Calculated properties

| Compound | Space group | System | Method | Electronic density of states near the Fermi level (within about 0.4 eV) [states/eV per atom] |
|---|---|---|---|---|
| La2Zn2In | P4/mbm | neutral La interstitial, 30-atom cell | MS-PBEl | 0.775 |